* Pb2AsTaO6 (space group Fm-3m), on the lattice of Pb2ScTaO6: GGA-PBE mean distance to the nearest neighbour 2.183 Å, mean distance from the As site to its 6 nearest neighbours 2.114 Å
* tetragonal InGa2PSb2 (space group I-4m2), in the unit cell of InGa2PAs2: GGA-PBEsol mean distance to the nearest neighbour 2.436 Å, mean distance from the Sb site to its 4 nearest neighbours 2.566 Å
* trigonal ordered ZrS1.6Se0.4 (space group P-3m1), in the unit cell of Sn5S8Se2: PBE+D3(BJ) mean distance to the nearest neighbour 2.585 Å, mean distance from the Zr site to its 6 nearest neighbours 2.594 Å
* trigonal ordered Sc0.5Ga0.5N (space group P3m1), in the unit cell of InGaN2: GGA-PBE mean distance to the nearest neighbour 2.044 Å, mean distance from the Sc site to its 4 nearest neighbours 2.115 Å
* hexagonal WSeTe (space group P-6m2), (0001)-plane biaxial strain: +1.5%, cell clamped out of plane: PBE+D3(BJ) mean distance to the nearest neighbour 2.641 Å, shortest distance from Se to its first shell of neighbours 2.568 Å, longest distance from Se to its first shell of neighbours 2.568 Å
* CaHfO3 (space group Pm-3m), on the lattice of CaTiO3: GGA-PBE mean distance to the nearest neighbour 2.104 Å, mean distance from the Hf site to its 6 nearest neighbours 1.943 Å
* CuPt-type GaAs0.5Sb0.5, in the unit cell of Al2AsSb: GGA-PBEsol mean distance to the nearest neighbour 2.517 Å, mean distance from the Ga site to its 4 nearest neighbours 2.569 Å
* trigonal ordered Ga0.5Al0.5N (space group P3m1), (0001)-plane biaxial strain: +2.25%, cell clamped out of plane: GGA-PBE mean distance to the nearest neighbour 1.946 Å, shortest distance from Ga to its first shell of neighbours 1.984 Å, longest distance from Ga to its first shell of neighbours 2.001 Å